Germanium at the gold position in L10 AuCu (25% Ge-doped) was studied in r2SCAN, where its density of states within about 0.4 eV of the Fermi level equals 0.299 states/eV per atom.